DFT results

Compound & Space group & Theory & Direction-averaged plasma frequency [eV] \\
\hline
Lu2Ir2Al & Immm & r2SCAN+rVV10, from the Fermi surface & 3.93 \\
YAuIn & P-62m & r2SCAN, from the Fermi surface & 3.37 \\
ScNiSi3 & Cmmm & r2SCAN, from the Fermi surface & 4.16 \\
Mn2Ir4P & I4/mmm & r2SCAN, from the Fermi surface & 3.89 \\
La2NH & R-3m & r2SCAN, from the Fermi surface & 3.12 \\
La5Sn3 & I4/mcm & r2SCAN, from the Fermi surface & 1.86 \\
Li4Pt3Si & R32 & r2SCAN+rVV10, from the Fermi surface & 3.11 \\
LiCaPb & P-6m2 & r2SCAN, from the Fermi surface & 2.60 \\